Simulation summary

trigonal ZnH(OH) [P3m1], (01-11) face by r2SCAN+rVV10 => γ_surf 0.48 J m-2
(103)-oriented tetragonal Nb3Cu surface [P4/nmm] by r2SCAN meta-GGA => γ_surf 2.33 J m-2
AlTaO3 [Cm], (11-2) surface by r2SCAN meta-GGA (remark: may be polar) => γ_surf 2.01 J m-2
(110)-oriented orthorhombic TiMnAl surface [Imma] by r2SCAN meta-GGA => γ_surf 1.92 J m-2
(2-1-16)-oriented rhombohedral LiAl2TaO6 surface [R3] by r2SCAN meta-GGA => γ_surf 1.74 J m-2
(001)-oriented monoclinic Tl5Cu4Sc10S20 surface [P2/m] by r2SCAN+rVV10 => γ_surf 0.23 J m-2
(110)-oriented orthorhombic ordered Hf0.5Ti0.5Si2 surface [Amm2] by r2SCAN meta-GGA => γ_surf 1.69 J m-2
Ag4GaTa3O12 [R-3], (0001) surface by r2SCAN meta-GGA => γ_surf 1.07 J m-2
(01-12)-oriented trigonal NaLuF4 surface [P3] by r2SCAN meta-GGA => γ_surf 0.73 J m-2
Zn14AuInS16 [I-42m], (101) surface by r2SCAN meta-GGA => γ_surf 0.53 J m-2
(11-22)-oriented hexagonal Cd(SH)Br surface [P63mc] by r2SCAN+rVV10 => γ_surf 0.33 J m-2
(101)-oriented monoclinic Zn3SnPN5 surface [P21] by r2SCAN+rVV10 (remark: may be polar) => γ_surf 1.72 J m-2
(210)-oriented orthorhombic Cu2BeSiTe4 surface [Pmn21] by r2SCAN+rVV10 => γ_surf 0.49 J m-2
(110)-oriented orthorhombic Tb5Ag2Sb surface [Fmmm] by r2SCAN+rVV10 => γ_surf 1.21 J m-2
(100)-oriented orthorhombic LuZr2NiPt2Sn2Bi surface [C2221], no spin by r2SCAN meta-GGA => γ_surf 1.55 J m-2
MgWSiO6 [P312], (10-12) surface by r2SCAN meta-GGA => γ_surf 0.94 J m-2
(110)-oriented orthorhombic PrNb3O9 surface [Pna21] by r2SCAN meta-GGA => γ_surf 1.16 J m-2
(111)-oriented cubic Li2CuZn surface [Fm-3m] by r2SCAN meta-GGA => γ_surf 0.75 J m-2
(10-14)-oriented rhombohedral Zr2WRe3 surface [R-3m] by r2SCAN meta-GGA => γ_surf 3.00 J m-2
TaOBr3 [C2/m], (10-2) surface by r2SCAN+rVV10 => γ_surf 0.14 J m-2
Be2Ge2As3P [C2], (110) surface by r2SCAN meta-GGA => γ_surf 1.04 J m-2
(0001)-oriented hexagonal RuIr3Zn12 surface [P-6m2] by r2SCAN meta-GGA => γ_surf 1.13 J m-2
(102)-oriented orthorhombic ThTiN2 surface [Pmmn] by r2SCAN meta-GGA => γ_surf 1.45 J m-2
(103)-oriented orthorhombic Y3Cu2Al9 surface [Immm] by r2SCAN meta-GGA => γ_surf 1.44 J m-2
nickeline (NiAs) [P63/mmc], (11-20) face, no spin by r2SCAN meta-GGA => γ_surf 0.93 J m-2
(11-1)-oriented monoclinic ordered Hf0.5Ti0.5O2 surface [P2/c] by r2SCAN+U => γ_surf 1.28 J m-2
Sr5NiPd2Zn2 [Cmcm], (021) surface, no spin by r2SCAN meta-GGA => γ_surf 0.52 J m-2
(10-11)-oriented hexagonal TlScHf2N2 surface [P63/mmc] by DFT-LDA => γ_surf 1.84 J m-2
Ti2FeCo5 [P4/mmm], (100) surface by r2SCAN meta-GGA => γ_surf 2.27 J m-2
AgHgVO4 [P21/c], (011) surface by r2SCAN meta-GGA => γ_surf 0.50 J m-2
(10-14)-oriented rhombohedral PbScS2 surface [R-3m] by r2SCAN meta-GGA (remark: perhaps lowered by a distortion) => γ_surf 0.31 J m-2
KAgSc2O4 [P-3m1], (01-13) surface by r2SCAN+rVV10 => γ_surf 0.98 J m-2